## Al3GaInP5 [R3m], (11-20)-oriented surface, d_slab = 5.9 Å
DFT-LDA results
remark: doubtful: it includes the strain energy of another functional's geometry
surface energy: 1.1 J/m²

## NiIrY2 [Fm-3m], (110)-oriented surface, d_slab = 11.9 Å
WC results
remark: doubtful: it includes the strain energy of another functional's geometry
surface energy: 1.3 J/m²